Computed values

compound, symmetry, system, theory, calculated VBM–CBM gap [eV]
BaAu2SnS4, I222, -, hybrid DFT (HSE06), 1.86
Mg4LaAg, P4/mmm, -, HISS, 0.00
CdHg3Te4, R3m, at 2 GPa, DFT (r2SCAN), 0.00
Cs2NaAsCl6, Fm-3m, -, DFT (LDA), 2.94
Na2MgZnSb2, P-4m2, -, hybrid DFT (HSE06), 1.04
Mg3GeC2N6, C2/m, -, hybrid DFT (HSE06), 3.52
NaAgYInI6, R3, "+2% biaxial strain in the (0001) plane, other dimensions held", hybrid DFT (HSE06), 3.32
CdScS2, R-3m, on the lattice of MgScS2, hybrid DFT (HSE06), 0.00
In2Al3As5, Imm2, -, HISS, 2.14
SnGeSTe, R3m, +1.6% biaxial strain in the (0001) plane, DFT (LDA), 0.17
Sr2CaS3, P-3m1, -, hybrid DFT (HSE06), 3.43
NbNi4, I4/m, -, WC, 0.00